First-principles data

Q: What does r2SCAN meta-GGA give for Co2Fe3 in No. 166?
A: The magnetic moment is 2.40 μ_B/atom.

Q: What does GGA-PBE give for VTi3O8 in No. 8?
A: The magnetic moment is 0.08 μ_B/atom.